First-principles data

When Al2AsP (space group P3m1) is calculated with DFT (PBE), the formation energy per atom is -0.55 eV/atom.
We ran PET-OMat-S+D3(BJ) (machine-learned potential) on a neutral vacant bismuth site in BiSbTe3 (space group R3m) (35-atom supercell, referenced to the pure elements) and found that its E_form is 1.72 eV.
When the (111) surface of RhAl3 (space group Pm-3m) (13.3 Å film) is calculated with DFT (PBEsol), the computed E_gap is 0.00 eV.
We ran DFT (PBE) on the (11-20) facet of PtCuGaAs (space group P3m1) (thickness t = 7.6 Å) and found that its computed E_gap is 0.00 eV.
We ran DFT (PBEsol) on a neutral arsenic-on-phosphorus antisite defect in Ga2AlPAs2 (space group I-4m2) (periodic cell with 30 atoms) and found that its mean radial shift ⟨Δr⟩ of the defect's first neighbours (negative if inward) is 0.069 Å and its largest displacement magnitude among host-lattice atoms is 0.069 Å.
When a carbon-on-nitrogen substitution (next to 3 Sc and 3 Y) in YSc2N3 (space group P-3m1) (1/12 substitution) is calculated with DFT (PBEsol), the ΔE_sub is 4.17 eV.
When a neutral vacant mercury site in A15 Ti3Hg (space group Pm-3n) (supercell size: 32 atoms, chemical potential limit: Ti-rich) is calculated with RPBE (remark: doubtful: it includes the strain energy of another functional's geometry), the E_form is 2.86 eV.
When a palladium-on-copper substitution (6-fold site) in Ba2NaAgCu2O4 (space group P-1) (1/6 substitution) is calculated with DFT (r2SCAN), the total magnetic moment per cell is 1 μ_B and the max. atomic spin moment m_s is 0.513 μ_B.
When InGa4N5 (space group I-4) is calculated with DFT (r2SCAN), the lattice constant a is 7.267 Å and the unit cell dimension c is 4.612 Å.
When a neutral Nb vacancy in TaNbC (space group P3m1) (27-atom cell, from the pure elements) is calculated with WC (remark: doubtful: it includes the strain energy of another functional's geometry), the E_form is 5.24 eV.
We ran DFT (r2SCAN) on Ge11Si (space group P3m1) (remark: doubtful: it includes the strain energy of another functional's geometry) and found that its formation energy per atom is 0.01 eV/atom.
When a fluorine-on-oxygen substitution (next to 2 Al, 1 Ga and 1 Zn) in Zn2GaAl3O8 (space group R-3m) (1/16 substitution) is calculated with SevenNet-0 (machine-learned potential), the ΔE_sub is 1.13 eV.
We ran DFT (PBE) on Sn4C3Ge (space group R3m) and found that its atomic volume is 19.3 Å3/atom.
When Si5C2Ge3 (space group Imm2) is calculated with DFT (PBEsol), the lattice constant a is 3.495 Å, the lattice parameter b is 18.55 Å, the unit cell dimension c is 4.943 Å, the ρ_calc is 3.962 g/cm^3, the mean distance to the closest neighbouring atom is 2.093 Å and the minimum distance between any two atoms is 1.933 Å.
We ran DFT (PBE) on the (11-20) facet of InGa4P3As2 (space group R3m) (thickness t = 4.0 Å) (remark: doubtful: it includes the strain energy of another functional's geometry) and found that its surface formation energy is 0.48 J/m^2.
We ran MS2 on PbSnO3 (space group R3c) (remark: doubtful: it includes the strain energy of another functional's geometry) and found that its formation energy per atom is -1.62 eV/atom.